{"compound": "tetragonal Y8InSe4", "space_group": "I4/m", "system": "(101)-oriented surface, 3.8 Å film", "method": "HSE06 hybrid DFT", "D(E) averaged from about 0.2 eV below to about 0.2 eV above EF [states/eV per atom]": 0.680}
{"compound": "rhombohedral FeCu2Al4", "space_group": "R-3m", "method": "HSE06 hybrid DFT", "D(E) averaged from about 0.2 eV below to about 0.2 eV above EF [states/eV per atom]": 0.217}